First-principles data

| Compound | Theory | Remark | Result |
|---|---|---|---|
| hexagonal molybdenum ditelluride (0001) on top of cubic hafnium oxide (111) | r2SCAN+rVV10 | - | work of separation 0.498 J/m²; shortest distance across 3.43 Å; interface dipole -0.521 eV |
| PbFCl-type neodymium oxychloride (001) on top of tetragonal silver gallium sulfide (101) | r2SCAN+rVV10 | - | work of separation 0.260 J/m²; shortest distance across 2.79 Å; interface dipole -0.313 eV |
| Fm-3m Pt(100) on Pm-3m TlCl(100) | r2SCAN+rVV10 | this method failed a lab check: work of separation | work of separation 0.908 J/m² |
| tetragonal scandium vanadate (100) on top of trigonal palladium thiophosphate (0001) | r2SCAN+rVV10 | - | work of separation 0.142 J/m²; shortest distance across 2.91 Å; interface dipole 0.675 eV |
| cubic titanium nitride (100) on top of orthorhombic strontium stannate (101), fit 2 | r2SCAN+rVV10 | this method failed a lab check: work of separation | work of separation 2.44 J/m² |
| Pm-3m Ca3PN(110) on Fd-3m Si(110) | r2SCAN+rVV10 | - | work of separation 1.70 J/m²; shortest distance across 1.69 Å; interface dipole -3.25 eV |
| R-3c Al2O3(01-12) on R-3m BaSiF6(10-10), fit 2 | r2SCAN+rVV10 | - | work of separation 0.749 J/m²; shortest distance across 1.93 Å; interface dipole 0.653 eV |
| film of tantalum(110) on Al-terminated titanium aluminum carbide 312 (0001) | r2SCAN+rVV10 | - | work of separation 4.11 J/m²; work of adhesion (at most twice the metal's surface energy) 4.11 J/m²; contact angle 64.1 degrees; spacing 2.28 Å |
| cubic strontium fluoride (110) on top of cubic sodium bromide (100), fit 3 | r2SCAN+rVV10 | - | work of separation 0.303 J/m²; shortest distance across 2.34 Å; interface dipole -0.854 eV |
| β-PbF2(111) on top of trigonal InSiTe3(0001) | r2SCAN+rVV10 | - | work of separation 0.291 J/m²; shortest distance across 3.46 Å; interface dipole 0.180 eV |
| cubic iron rhodium (100) on top of cubic zirconium nitride (100) | r2SCAN+rVV10 | - | work of separation 3.01 J/m²; shortest distance across 2.17 Å; contact potential 2.19 eV |
| cubic strontium titanate (100) on top of orthorhombic Bi2GeO5(100) | r2SCAN+rVV10 | - | work of separation 1.72 J/m²; shortest distance across 2.02 Å; interface dipole 0.0282 eV |
| bcc cesium(110) on top of cubic hafnium dodecaboride (100), fit 2 | r2SCAN+rVV10 | - | work of separation 1.07 J/m²; shortest distance across 3.18 Å; contact potential -2.70 eV |
| hexagonal tungsten carbide (10-10) on top of CsCl-type PrHg(100) | r2SCAN+rVV10 | - | work of separation 3.59 J/m²; shortest distance across 2.36 Å; contact potential 2.38 eV |
| fcc platinum(111) on top of trigonal discandium carbide (10-10), fit 3 | r2SCAN+rVV10 | - | work of separation 4.21 J/m²; shortest distance across 2.13 Å; contact potential 2.87 eV |
| trigonal titanium ditelluride (0001) on top of cubic calcium telluride (100) | r2SCAN+rVV10 | this method failed a lab check: work of separation | work of separation 0.314 J/m² |
| tetragonal Mo3B2(100) on top of cubic aluminum antimonide (100), fit 2 | r2SCAN+rVV10 | this method failed a lab check: work of separation | work of separation 3.25 J/m² |
| Fm-3m Ir(110) on Pm-3m FeCo(110) | r2SCAN+rVV10 | - | work of separation 5.49 J/m²; shortest distance across 2.47 Å; contact potential -0.140 eV |
| fcc copper(111) on top of cubic zinc sulfide (111)B, fit 4 | r2SCAN+rVV10 | this method failed a lab check: work of separation | work of separation 1.45 J/m² |
| cubic gallium phosphide (110) on top of α-CdP2(100) | r2SCAN+rVV10 | - | work of separation 1.04 J/m²; shortest distance across 2.43 Å; interface dipole 0.821 eV |
| P-3m1 MgI2(0001) on P-3m1 SnS2(0001) | r2SCAN+rVV10 | - | work of separation 0.184 J/m²; shortest distance across 3.77 Å; interface dipole -0.0878 eV |
| F-43m AlSb(110) on C2/m As2Te3(201) | r2SCAN+rVV10 | - | work of separation 0.317 J/m²; shortest distance across 2.71 Å; interface dipole 0.348 eV |
| hexagonal magnesium(0001) on top of hexagonal SrAg5(0001) | r2SCAN+rVV10 | - | work of separation 1.75 J/m²; shortest distance across 2.65 Å; contact potential -0.313 eV |
| P63mc CdS(10-10) on C2/m CuNbO3(110) | r2SCAN+rVV10 | - | work of separation 0.708 J/m²; shortest distance across 2.38 Å; interface dipole 0.0117 eV |